Calculated properties

PBEsol ΔSCF on r²SCAN+rVV10 geometries predicts that a Si atom (bonded to H and N, and to 2 Ni of the surface) of intact adsorbed SiH3(NEt2) on bare NiAl(110) (coverage 1.08 per nm²) (remark: not checked against measurements) has a core-level Si 2p3/2 binding-energy shift (relative to Si bonded to 3 H and N in gaseous SiH3(NEt2), after adding the adsorbate-free surface's work function) of -1.04 eV. HSE06 ΔSCF on r²SCAN+rVV10 geometries predicts that a Si atom (in H5Si2; bonded to 3 H and Si) of reacted Si2H6 (split into H5Si2 (on O) and H (on Si)) on dried amorphous SiO2, with strained, exposed Si and 1.4 free OH per nm² (coverage 0.69 per nm²) (remark: not checked against measurements; one small patch, and a learned potential made the glass; the surface is metastable, as it has a lower form; other products may be lower) has a Si 2p3/2 CLS vs. the Si site with 3 H and one Si as bonded neighbors in gas-phase Si2H6 of -0.75 eV. RPBE ΔSCF on r²SCAN+rVV10 geometries predicts that a Si atom (bonded to 4 Br) of intact adsorbed SiBr4 on bare, unpassivated (110) RuAl (at a coverage of 1.00/nm²) (remark: not checked against measurements; at best metastable, as a reacted form is lower) has a ΔBE(Si 2p3/2) vs. Si bonded to 4 Br in gas-phase SiBr4, after adding the work function Φ of the adsorbate-free surface of -2.59 eV. HSE06 ΔSCF on r²SCAN+rVV10 geometries gives a Si atom (bonded to 3 C and Cl) of intact adsorbed SiMe3Cl on clean α-Al2O3(0001) surface (at a coverage of 0.73/nm²) (remark: not checked against measurements; at best metastable, as a reacted form is lower) a Si 2p3/2 photoelectron line shift in binding energy, with Si coordinated to 3 C and one Cl in TMCS vapor set to zero of 0.14 eV. r²SCAN ΔSCF on r²SCAN+rVV10 geometries gives a Si atom (bonded to 2 H and 2 Cl) of intact adsorbed SiH2Cl2 on bare, unpassivated (10-10) AlN (at a coverage of 1.08/nm²) (remark: not checked against measurements; at best metastable, as a reacted form is lower; less sure, as electrons probably drifted into a level that the hole pulls down) a Si 2p3/2 binding energy shift with respect to Si bound to 2 H and 2 Cl atoms in gaseous SiH2Cl2 of -0.40 eV and a relaxation part of the Si 2p3/2 XPS chemical shift relative to silicon bonded to 2 hydrogen and 2 chlorine atoms in gas-phase SiH2Cl2 of -1.63 eV. RPBE ΔSCF on r²SCAN+rVV10 geometries predicts that a Si atom (bonded to H and 3 Cl, and to N of the surface) of intact adsorbed SiHCl3 on bare, unpassivated (100) TiN (at a coverage of 0.86/nm²) (remark: not checked against measurements; at best metastable, as a reacted form is lower) has a Si 2p3/2 binding energy plus the adsorbate-free surface's work function, minus the 2p3/2 binding energy of Si bonded to H and 3 Cl in gas-phase SiHCl3 of -4.91 eV. HSE06 ΔSCF on r²SCAN+rVV10 geometries gives a Si atom (bonded to 4 Cl, and to N of the surface) of intact adsorbed SiCl4 on amorphous Si3N4 with 4.3 NH2 and 4.3 NH per nm² (coverage 0.86 per nm²) (remark: not checked against measurements; one small patch, and a learned potential made the glass; the surface is metastable, as it has a lower form; a bond of the surface opens) a XPS chemical shift of Si 2p3/2 vs. Si bonded to 4 Cl in SiCl4(g) of -3.41 eV. HSE06 ΔSCF on r²SCAN+rVV10 geometries gives a Si atom (in Cl5Si2; bonded to 2 Cl and Si, and to 2 O of the surface) of the adsorbed product of the step O-H* + Si2Cl6 → O-Si(SiCl3)Cl2* + HCl (SiCl3 = trichlorosilyl) on hydroxylated monoclinic HfO2 (-111) facet with 2.3 terminal OH and 2.3 μ-OH groups per nm² (at a coverage of 0.76/nm²) (remark: not checked against measurements; the product may have lower forms) a Si 2p3/2 CLS vs. the Si site with 3 Cl and one Si as bonded neighbors in gas-phase Si2Cl6 of -2.31 eV. HSE06 ΔSCF on r²SCAN+rVV10 geometries predicts that a Si atom (in Cl2HSi; bonded to H and 2 Cl, and to O of the surface) of reacted SiHCl3 (split into Cl2H2OSi (with OH from the slab, with no bond to the surface) and Cl (on Si)) on Si(100)-2×1 surface saturated with H–Si–Si–OH dimers, all oriented the same way within a row (at a coverage of 0.85/nm²) (remark: not checked against measurements; other products may be lower) has a Si 2p3/2 BE relative to that of Si coordinated to H and 3 Cl in SiHCl3 vapor of -2.16 eV. PBEsol ΔSCF on r²SCAN+rVV10 geometries gives a Si atom (in C3H9Si; bonded to 3 C, and to 3 Ru of the surface) of reacted SiHMe3 (split into C3H9Si (on Ru) and H (on Ru)) on bare Ru(0001) (coverage 0.99 per nm²) (remark: not checked against measurements; other products may be lower) a core-level Si 2p3/2 binding-energy shift (relative to Si bonded to H and 3 C in gaseous SiHMe3, after adding the adsorbate-free surface's work function) of -1.12 eV. r²SCAN ΔSCF on r²SCAN+rVV10 geometries gives a Si atom (in C3H9Si; bonded to 3 C, and to O of the surface) of reacted SiHMe3 (split into C3H9Si (on O) and H (on O)) on O-covered Ir(111) (0.25 ML, fcc sites, 2×2) (at a coverage of 0.98/nm²) (remark: not checked against measurements; other products may be lower) a core-level Si 2p3/2 binding-energy shift (relative to Si bonded to H and 3 C in gaseous SiHMe3, after adding the adsorbate-free surface's work function) of 0.56 eV, an initial-state part of the Si 2p3/2 shift (relative to Si bonded to H and 3 C in gaseous SiHMe3, after adding the adsorbate-free surface's work function) of 2.13 eV and a final-state (screening) part of the Si 2p3/2 shift (relative to Si bonded to H and 3 C in gaseous SiHMe3, after adding the adsorbate-free surface's work function) of -1.57 eV. RPBE ΔSCF on r²SCAN+rVV10 geometries gives a Si atom (bonded to 3 C and N) of intact adsorbed SiMe3(NMe2) on bare NiSi(010), in the setting Pnma, whose b is the shortest axis (coverage 0.89 per nm²) (remark: not checked against measurements; the thin slab distorts; the surface is metastable, as it has a lower form; the hole is probably overscreened in this small cell) a core-level Si 2p3/2 binding-energy shift (relative to Si bonded to N and 3 C in gaseous SiMe3(NMe2), after adding the adsorbate-free surface's work function) of 0.47 eV.